DFT results

[r²SCAN] rhombohedral ZnAlPSe in R3m: rms vibrational amplitude of zinc along a single axis at T = 0 K = 0.048 Å, rms vibrational amplitude of aluminum along a single axis at T = 0 K = 0.051 Å, rms vibrational amplitude of phosphorus along a single axis at T = 0 K = 0.048 Å, rms vibrational amplitude of selenium along a single axis at T = 0 K = 0.041 Å
[r²SCAN] hexagonal LaPdAs in P63/mmc: rms vibrational amplitude of lanthanum along a single axis at T = 0 K = 0.037 Å, rms vibrational amplitude of palladium along a single axis at T = 0 K = 0.042 Å, rms vibrational amplitude of arsenic along a single axis at T = 0 K = 0.043 Å
[r²SCAN] cubic K2LiAlF6: rms vibrational amplitude of potassium along a single axis at T = 0 K = 0.055 Å, rms vibrational amplitude of lithium along a single axis at T = 0 K = 0.097 Å, rms vibrational amplitude of aluminum along a single axis at T = 0 K = 0.045 Å, rms vibrational amplitude of fluorine along a single axis at T = 0 K = 0.062 Å
[r²SCAN+U] trigonal CaFeTeO6 in P312 (remark: Force constants that were fitted to randomly displaced supercells do give a clearly imaginary mode, which these waves may have missed): rms vibrational amplitude of calcium along a single axis at T = 0 K = 0.049 Å, rms vibrational amplitude of iron along a single axis at T = 0 K = 0.038 Å, rms vibrational amplitude of tellurium along a single axis at T = 0 K = 0.031 Å, rms vibrational amplitude of oxygen along a single axis at T = 0 K = 0.056 Å
[r²SCAN] monoclinic SrSn(PO4)2 in C2/c: rms vibrational amplitude of strontium along a single axis at T = 0 K = 0.043 Å, rms vibrational amplitude of tin along a single axis at T = 0 K = 0.032 Å, rms vibrational amplitude of phosphorus along a single axis at T = 0 K = 0.040 Å, rms vibrational amplitude of oxygen along a single axis at T = 0 K = 0.058 Å
[r²SCAN] Cs2Ti(IO3)6 in R-3: rms vibrational amplitude of cesium along a single axis at T = 0 K = 0.045 Å, rms vibrational amplitude of titanium along a single axis at T = 0 K = 0.043 Å, rms vibrational amplitude of iodine along a single axis at T = 0 K = 0.038 Å, rms vibrational amplitude of oxygen along a single axis at T = 0 K = 0.069 Å
[r²SCAN+U] trigonal SrZnNiF6 in P-31c: rms vibrational amplitude of strontium along a single axis at T = 0 K = 0.042 Å, rms vibrational amplitude of zinc along a single axis at T = 0 K = 0.044 Å, rms vibrational amplitude of nickel along a single axis at T = 0 K = 0.043 Å, rms vibrational amplitude of fluorine along a single axis at T = 0 K = 0.067 Å
[r²SCAN+rVV10] hexagonal Sb2Te: rms vibrational amplitude of antimony along a single axis at T = 0 K = 0.043 Å, rms vibrational amplitude of tellurium along a single axis at T = 0 K = 0.041 Å
[r²SCAN+rVV10] rhombohedral Tb7MnI12 in R-3: rms vibrational amplitude of terbium along a single axis at T = 0 K = 0.037 Å, rms vibrational amplitude of manganese along a single axis at T = 0 K = 0.043 Å, rms vibrational amplitude of iodine along a single axis at T = 0 K = 0.046 Å
[r²SCAN+U] monoclinic Mg4NiO5 in C2/m: rms vibrational amplitude of magnesium along a single axis at T = 0 K = 0.047 Å, rms vibrational amplitude of nickel along a single axis at T = 0 K = 0.037 Å, rms vibrational amplitude of oxygen along a single axis at T = 0 K = 0.051 Å
[r²SCAN] C14 Laves phase KAu2 in P63/mmc: rms vibrational amplitude of potassium along a single axis at T = 0 K = 0.058 Å, rms vibrational amplitude of gold along a single axis at T = 0 K = 0.037 Å
[r²SCAN] BaAlGeF in P4/nmm: rms vibrational amplitude of barium along a single axis at T = 0 K = 0.039 Å, rms vibrational amplitude of aluminum along a single axis at T = 0 K = 0.055 Å, rms vibrational amplitude of germanium along a single axis at T = 0 K = 0.043 Å, rms vibrational amplitude of fluorine along a single axis at T = 0 K = 0.065 Å